We ran DFT-r2SCAN on CaZnGa6 in No. 123 and found that its volume-normalised absorption cross-section of a small spherical particle in water over 400–700 nm is 10 μm²/μm³ and its volume-normalised absorption cross-section of a small spherical particle in water over 700–1350 nm is 3.5 μm²/μm³.
We ran DFT-r2SCAN on Y6Ru5Pt in No. 71 and found that its volume-normalised absorption cross-section of a small spherical particle in water over 400–700 nm is 21 μm²/μm³ and its volume-normalised absorption cross-section of a small spherical particle in water over 700–1350 nm is 7.1 μm²/μm³.